## SiO₂(101) surface in the α-cristobalite phase with a silanol number of 4.9 OH/nm² (single silanols), etch step (*O)3Zr(OH) + HF(g) + H2O(g) → (*O)3ZrF + H2O(g) + H2O(g) (HF replacing OH, with H2O as the proton's relay; Zr in place of the reacting Si atom), simulation cell of 1.63 nm²
HSE06-D3(BJ)//r²SCAN+rVV10 with a ωB97M-V cluster correction results
remark: not checked against measurements; a lower adsorbed state, with the proton already passed, may exist
E_coads (both molecules before reaction, negative when bound): -1.29 eV